DFT results

1. amorphous multicomponent oxide with In, Ga and Zn cations in a mole ratio of 2:3:1, hydroxyl's O at interstitial H (charge +1): r2SCAN with half a core hole (remark: such values missed their lab check; a learned potential made the glass; some sites aren't minima in HSE06; some sites include a lasting rearrangement of the glass) first-moment (centroid) shift ΔE of the O K-edge absorption versus the same atom in the defect-free host, mean for 34 sites 1.36 eV, change in centroid energy of an atom's O K-edge absorption on introducing the defect, lowest of 34 sites 0.89 eV, defect-induced shift of the O K-edge XAS centroid for the same atom (highest of 34 sites) 2.03 eV, O K-edge XAS centroid shift std. dev. (1σ, 34 sites) 0.29 eV, shift of the O K-edge absorption centroid relative to the same atom without the defect, mean over the 4 sites bonded to 2 Ga 1.25 eV, O K-edge absorption centroid shift relative to the same atom without the defect, averaged over the 3 sites coordinated by 2 In and 1 Zn 1.54 eV
2. amorphous multicomponent oxide with In, Ga and Zn cations in a mole ratio of 5:1:3, O atom (of those within 4 Å) whose 1s level changes most at an O vacancy (charge +2): LAK with a full core hole on r2SCAN geometries (remark: such values missed their lab check; a learned potential made the glass; some sites aren't minima in HSE06; some sites include a lasting rearrangement of the glass) first-moment (centroid) shift ΔE of the O K-edge absorption versus the same atom in the defect-free host, mean for 27 sites 0.00 eV, change in centroid energy of an atom's O K-edge absorption on introducing the defect, lowest of 27 sites -0.46 eV, defect-induced shift of the O K-edge XAS centroid for the same atom (highest of 27 sites) 0.59 eV, O K-edge XAS centroid shift std. dev. (1σ, 27 sites) 0.25 eV, O K-edge absorption centroid shift relative to the same atom without the defect, averaged over the 6 sites coordinated by 2 In and 2 Zn 0.01 eV, O K-edge absorption centroid shift relative to the same atom without the defect, averaged over the 5 sites coordinated by 3 In and 1 Zn -0.12 eV
3. a-In-Ga-O (cation ratio In:Ga = 1:2), hydroxyl's O at interstitial H (charge +1): r2SCAN with half a core hole (remark: such values missed their lab check; a learned potential made the glass; some sites aren't minima in HSE06; some sites include a lasting rearrangement of the glass) first-moment (centroid) shift ΔE of the O K-edge absorption versus the same atom in the defect-free host, mean for 32 sites 1.38 eV, change in centroid energy of an atom's O K-edge absorption on introducing the defect, lowest of 32 sites 0.86 eV, defect-induced shift of the O K-edge XAS centroid for the same atom (highest of 32 sites) 1.86 eV, O K-edge XAS centroid shift std. dev. (1σ, 32 sites) 0.25 eV, shift of the O K-edge absorption centroid relative to the same atom without the defect, mean over the 7 sites bonded to 2 Ga 1.34 eV, O K-edge absorption centroid shift relative to the same atom without the defect, averaged over the 7 sites coordinated by 2 In and 1 Ga 1.36 eV
4. a-In-Ga-O (cation ratio In:Ga = 1:1), O atom (of those within 4 Å) whose 1s level changes most at an O vacancy (charge 0): r2SCAN with a full core hole (remark: such values missed their lab check; a learned potential made the glass; some sites may ionize in a larger cell; some sites aren't minima in HSE06; some sites include a lasting rearrangement of the glass) first-moment (centroid) shift ΔE of the O K-edge absorption versus the same atom in the defect-free host, mean for 32 sites -0.07 eV, change in centroid energy of an atom's O K-edge absorption on introducing the defect, lowest of 32 sites -0.58 eV, defect-induced shift of the O K-edge XAS centroid for the same atom (highest of 32 sites) 0.35 eV, O K-edge XAS centroid shift std. dev. (1σ, 32 sites) 0.22 eV, shift of the O K-edge absorption centroid relative to the same atom without the defect, mean over the 5 sites bonded to 3 Ga -0.17 eV, O K-edge absorption centroid shift relative to the same atom without the defect, averaged over the 11 sites coordinated by 2 In and 1 Ga -0.06 eV